Calculated properties

HgCd2Te2I2 (space group I212121), temperature: 300 by Boltzmann equation in PET-MAD, on a structure that the potential relaxed and DFT didn't -> off-diagonal share of the lattice thermal conductivity at 300 K in an MLIP-based BTE calculation 28 %, relative contribution of four-phonon processes to the scattering of heat-carrying modes at 300 K, from the Boltzmann transport equation with a machine-learned potential 19 %, κ-weighted median phonon MFP (MLIP, BTE, 300 K) 13.4 nm
rhombohedral Mg₂TiGeO₆ (space group R3), temperature: 300 by Boltzmann equation in PET-MAD, on a structure that the potential relaxed and DFT didn't -> off-diagonal share of the lattice thermal conductivity at 300 K in an MLIP-based BTE calculation 5 %, relative contribution of four-phonon processes to the scattering of heat-carrying modes at 300 K, from the Boltzmann transport equation with a machine-learned potential 3 %, κ-weighted median phonon MFP (MLIP, BTE, 300 K) 32.8 nm
tetragonal NaBF₄ (space group I4₁/a), temperature: 300 by Boltzmann equation in PET-MAD, on a structure that the potential relaxed and DFT didn't -> off-diagonal share of the lattice thermal conductivity at 300 K in an MLIP-based BTE calculation 40 %, relative contribution of four-phonon processes to the scattering of heat-carrying modes at 300 K, from the Boltzmann transport equation with a machine-learned potential 24 %, κ-weighted median phonon MFP (MLIP, BTE, 300 K) 1.5 nm
hexagonal ZnWN₂ (space group P6₃/mmc), temperature: 300 by Boltzmann equation in PET-MAD, on a structure that the potential relaxed and DFT didn't -> off-diagonal share of the lattice thermal conductivity at 300 K in an MLIP-based BTE calculation 1 %, relative contribution of four-phonon processes to the scattering of heat-carrying modes at 300 K, from the Boltzmann transport equation with a machine-learned potential 19 %, κ-weighted median phonon MFP (MLIP, BTE, 300 K) 33.2 nm
monoclinic Ca₂Mg₂WSb₂O₁₂ (space group C2/m), temperature: 300 by Boltzmann equation in PET-MAD, on a structure that the potential relaxed and DFT didn't -> off-diagonal share of the lattice thermal conductivity at 300 K in an MLIP-based BTE calculation 7 %, relative contribution of four-phonon processes to the scattering of heat-carrying modes at 300 K, from the Boltzmann transport equation with a machine-learned potential 3 %, κ-weighted median phonon MFP (MLIP, BTE, 300 K) 28.8 nm
YbBr2 (space group Pbcn), temperature: 300 by Boltzmann equation in PET-OMat, on a structure that the potential relaxed and DFT didn't -> off-diagonal share of the lattice thermal conductivity at 300 K in an MLIP-based BTE calculation 32 %, relative contribution of four-phonon processes to the scattering of heat-carrying modes at 300 K, from the Boltzmann transport equation with a machine-learned potential 13 %, κ-weighted median phonon MFP (MLIP, BTE, 300 K) 3.1 nm
orthorhombic Ba₂Ca₂Sb₂Te (space group P2₁2₁2₁), temperature: 300 by Boltzmann equation in PET-MAD, on a structure that the potential relaxed and DFT didn't -> off-diagonal share of the lattice thermal conductivity at 300 K in an MLIP-based BTE calculation 29 %, relative contribution of four-phonon processes to the scattering of heat-carrying modes at 300 K, from the Boltzmann transport equation with a machine-learned potential 7 %, κ-weighted median phonon MFP (MLIP, BTE, 300 K) 7.9 nm
orthorhombic NaAg₃O₂ (space group Ibam), temperature: 300 by Boltzmann equation in PET-MAD, on a structure that the potential relaxed and DFT didn't -> off-diagonal share of the lattice thermal conductivity at 300 K in an MLIP-based BTE calculation 7 %, relative contribution of four-phonon processes to the scattering of heat-carrying modes at 300 K, from the Boltzmann transport equation with a machine-learned potential 22 %, κ-weighted median phonon MFP (MLIP, BTE, 300 K) 10.9 nm